The neutral In self-interstitial (In_{i}) in orthorhombic AgInS2 (silver indium disulfide) [Fdd2] (32-atom supercell at -1% (110) epitaxial strain) was studied in DFT-PBEsol, where its maximum atomic displacement in the host lattice equals 1.983 Å.
Within PBEsol+D3, a sheet of AlOCl [Pmmn] (2 layers) is found to have an electron affinity χ of 1.94 eV.